GeSnS₃Se (P3m1), -4.5% isotropic strain within the (0001) plane by r2SCAN+rVV10 -> E(ε) − E(0) 52.97 meV atom⁻¹, mean biaxial stress (tension positive) -9.143 GPa
In₂GeSiO₇ (Cm), +2.4% isotropic strain within the (010) plane by SevenNet-l3i5 (machine-learned potential) -> E(ε) − E(0) 8.735 meV atom⁻¹, mean biaxial stress (tension positive) 4.578 GPa
In₄AlGa₃P₆As₂ (Pm), -0.8% isotropic strain within the (001) plane by PBE -> E(ε) − E(0) 1.399 meV atom⁻¹, mean biaxial stress (tension positive) -1.125 GPa
MgZn₃O₄ (I-42m), +1.5% isotropic strain within the (100) plane by PET-OMat-S+D3(BJ) (machine-learned potential) -> E(ε) − E(0) 1.757 meV atom⁻¹, mean biaxial stress (tension positive) 1.524 GPa
Sr₂N (distrontium nitride) (R-3m), uniaxially strained by +1% along [0001] by PET-OMAD-S (machine-learned potential) -> E(ε) − E(0) 0.163 meV atom⁻¹, uniaxial stress (tension positive) 0.172 GPa
AlB3P4 (P-43m), +1.5% uniaxial strain along [111], other dimensions held by GFN1-xTB (tight binding) -> E(ε) − E(0) 2.366 meV atom⁻¹, uniaxial stress (tension positive) 3.480 GPa
AgAl (R-3m), uniaxially strained by -1% along [1-100] by EAM (force field) -> E(ε) − E(0) 0.537 meV atom⁻¹, uniaxial stress (tension positive) -1.055 GPa
CoNiSi₄ (R-3m), +3% isotropic strain within the (0001) plane by GFN1-xTB (tight binding) -> E(ε) − E(0) 15.54 meV atom⁻¹, mean biaxial stress (tension positive) 5.558 GPa
wurtzite SiGe (P63mc), +1.2% uniaxial strain along [11-20] by GFN1-xTB (tight binding) -> E(ε) − E(0) 1.094 meV atom⁻¹, uniaxial stress (tension positive) 1.248 GPa
double perovskite strontium magnesium tungstate (I4/m), ε_biax = +2% in the (001) plane, all other strains zero by PBE -> E(ε) − E(0) 8.544 meV atom⁻¹, mean biaxial stress (tension positive) 5.097 GPa
CeCu3GaAl (P2/m), -1.2% biaxial strain in the (010) plane by PET-OMat-S (machine-learned potential) -> E(ε) − E(0) 2.707 meV atom⁻¹, mean biaxial stress (tension positive) -2.268 GPa
cubic barium metatitanate (Pm-3m), -1.2% isotropic strain within the (001) plane by rigid-ion Morse (force field) -> E(ε) − E(0) 2.499 meV atom⁻¹, mean biaxial stress (tension positive) -2.647 GPa
Ta5NbN6 (Imm2), +0.8% biaxial strain in the (001) plane by PET-OMat-S (machine-learned potential) -> E(ε) − E(0) 2.728 meV atom⁻¹, mean biaxial stress (tension positive) 4.669 GPa
MgGeN₂ (magnesium germanium nitride) (R3m), +1.6% isotropic strain within the (0001) plane by PBEsol -> E(ε) − E(0) 5.910 meV atom⁻¹, mean biaxial stress (tension positive) 4.947 GPa
Hf₄C₃N (R-3m), +1% isotropic strain within the (0001) plane by PET-OMAD-S (machine-learned potential) -> E(ε) − E(0) 3.488 meV atom⁻¹, mean biaxial stress (tension positive) 4.608 GPa
CaZnO2 (P-4m2), +1.5% biaxial strain in the (001) plane by rigid-ion Morse (force field) (remark: doubtful: it relaxed to a cell whose proportions differ from the given one's by over 8%) -> E(ε) − E(0) 5.299 meV atom⁻¹, mean biaxial stress (tension positive) 4.563 GPa